1. ZnO (zinc(II) oxide), Cu-H pair (Cu_{Zn}–H_{i}), spin magnetic moments of 1 and 0 μB in charge states +1 and 0, respectively: HISS (remark: such values missed their lab check) vertical emission energy for radiative capture of an electron by the defect in charge state +1 0.33 eV, optical ionization energy (vertical) for electron detrapping from charge 0 2.30 eV, vertical optical emission energy, defect to valence band, charge 0 before capture 1.16 eV, optical ionization energy (vertical) for hole detrapping from charge +1 3.13 eV
2. monoclinic HfO2 (P21/c), W on Hf's site next to a vacancy of O, on the O site with 3 Hf neighbours at a mean 2.08 Å, net spin 1 μB at charge +3 and 2 μB at charge +2: DD-r2SCAN (remark: the spin is unsure; the pair isn't bound at some charges; such values missed their lab check) vertical emission energy for radiative capture of an electron by the defect in charge state +3 2.26 eV, optical ionization energy (vertical) for electron detrapping from charge +2 4.46 eV
3. β-gallium(III) oxide (C2/m), substitutional Sr on the Ga site (SrGa), Ga site surrounded by 6 O atoms averaging 2.00 Å away, m_tot(q = +2) = 1 μB, m_tot(q = +1) = 2 μB: DD-r2SCAN (remark: the same atoms are lower as another defect; the spin is unsure; may be a broken-symmetry spin state; such values missed their lab check) vertical emission energy for radiative capture of an electron by the defect in charge state +2 3.23 eV
4. zinc-blende CdTe (F-43m), Os on Cd's site, net spin 0 μB at charge +2 and 1 μB at charge +1: HISS (remark: such values missed their lab check) vertical emission energy for radiative capture of an electron by the defect in charge state +2 1.09 eV, optical ionization energy (vertical) for electron detrapping from charge +1 1.74 eV, vertical optical emission energy, defect to valence band, charge +1 before capture 0.11 eV, optical ionization energy (vertical) for hole detrapping from charge +2 0.76 eV